DFT results

Crystal; Symmetry; Theory; Result
monoclinic C10H8CoN2S2; C2/c, monoclinic; r²SCAN+rVV10; "linear pressure coefficient of E_g -63.8 meV/GPa; calculated dE_g/d ln V 0.68 eV; calculated volume deformation potential of the minimum direct band gap 0.44 eV; volume scaling exponent of the magnetic moment 0.02; hydrostatic bulk modulus 10.6 GPa"
orthorhombic Y6CuAl5; Cmmm, orthorhombic; DFT-r2SCAN; "minimum yttrium–copper bond distance d_min 3.05 angstrom; minimum yttrium–aluminum bond distance d_min 3.08 angstrom"
tetragonal La2Pd2Te; P4/mbm, tetragonal; r²SCAN+rVV10; "position of the reflectivity dip 510 nm; dip reflectivity R_dip 40 %"
Li2CaMgCl6; R3; DFT-r2SCAN; atomic volume 21.6 A^3/atom
tetragonal Zr4IrPd; P4/mcc, tetragonal; DFT-r2SCAN; "optical dielectric constant (real part, 633 nm) -5.8; absorptive part ε_2 of the complex permittivity for 633 nm light 24"
tetragonal Cu2Ag7; I4/mmm, tetragonal; DFT-r2SCAN; "Cu-3d N(E_F) per eV per Cu atom 0.078; Ag-4d N(E_F) per eV per Ag atom 0.041"
orthorhombic Ru5CuGa6; Immm, orthorhombic; DFT-r2SCAN; "4p orbital population per Ga atom (occupied states) 2.0; occupied Ga 4p band center relative to the Fermi level -4.14 eV"
rhombohedral Sr2Ca2Pd15; R-3m, rhombohedral; DFT-r2SCAN; "reflectivity for light of wavelength 450 nm 53 %; reflectivity for light of wavelength 550 nm 57 %; reflectivity for light of wavelength 633 nm 59 %; reflectivity for light of wavelength 650 nm 59 %"